When Al3B5P8 (No. 156) is calculated with PBE+D3(BJ), the formation enthalpy is 0.03 eV atom⁻¹.